Calculated properties

Ca<sub>3</sub>Si<sub>9</sub>B<sub>36</sub>C (No. 160), at 300 kelvin
functional: r2SCAN
lattice thermal conductivity κ<sub>L</sub>: 35 W/m·K
monoisotopic lattice thermal conductivity: 37 W/m·K
lattice thermal conductivity at a grain size of 100 nm: 9.9 W/m·K
thermal diffusivity of the lattice: 16 mm²/s
heat capacity at constant volume (C<sub>v</sub>): 2.18 MJ/(m³ K)
heat-capacity-weighted mean anharmonic linewidth relative to frequency (%): 0.27

Rb2CuVS4 (Fddd), holes
functional: HSE06 with spin–orbit coupling
Seebeck coefficient S at T = 900 K and doping concentration 1e+18 cm⁻³: 799 μV/K
Seebeck coefficient S at T = 900 K and doping concentration 1e+19 cm⁻³: 600 μV/K
Seebeck coefficient S at T = 900 K and doping concentration 1e+20 cm⁻³: 402 μV/K
Seebeck coefficient S at T = 900 K and doping concentration 1e+21 cm⁻³: 205 μV/K